cubic GaP, H–vacancy complex (H<sub>i</sub>–Va<sub>P</sub>), charge -1, spin 1/2, about Cs symmetry, nucleus: P with 4 Ga at 2.35 to 2.40 Å, 2.4 Å from the atom with the most spin by PBEsol on HSE06 geometries (remark: the isotropic part lacks core polarization; in a test radical the isotropic part was over 25% off the all-electron value) => A<sub>iso</sub>(³¹P) 182 MHz, b(³¹P) (A∥ = a + 2b) 17.6 MHz
zinc-blende InP in F-43m, P on In's site, charge +1, spin 1/2, about C3v symmetry, nucleus: P with 1 P at 2.28 Å and 3 In at 2.62 to 2.66 Å, 3.98 Å from the atom with the most spin, mean of 3 alike by HSE06 (remark: its structure isn't quite that of the measured centre; the isotropic part lacks core polarization) => A<sub>iso</sub>(³¹P) 84.7 MHz, b(³¹P) (A∥ = a + 2b) 19.5 MHz